First-principles data

Mg<sub>2</sub>SnSiP<sub>4</sub> (space group I-4, no. 82), T = 600 K by r2SCAN -> frequency ω at which the normalized cumulative κ<sub>L</sub> reaches 50% 51 cm-1, frequency ω at which the normalized cumulative κ<sub>L</sub> reaches 90% 155 cm-1
PbGe(PO<sub>4</sub>)<sub>2</sub> (space group C2/c, no. 15), T = 300 K by r2SCAN -> frequency ω at which the normalized cumulative κ<sub>L</sub> reaches 50% 128 cm-1, frequency ω at which the normalized cumulative κ<sub>L</sub> reaches 90% 417 cm-1
Na<sub>5</sub>Eu<sub>4</sub>Si<sub>4</sub>O<sub>16</sub>F (space group I-4, no. 82), T = 300 K by r2SCAN -> frequency ω at which the normalized cumulative κ<sub>L</sub> reaches 50% 51 cm-1, frequency ω at which the normalized cumulative κ<sub>L</sub> reaches 90% 280 cm-1
V<sub>5</sub>Te<sub>4</sub> (space group C2/m, no. 12), T = 300 K by r2SCAN -> frequency ω at which the normalized cumulative κ<sub>L</sub> reaches 50% 51 cm-1, frequency ω at which the normalized cumulative κ<sub>L</sub> reaches 90% 92 cm-1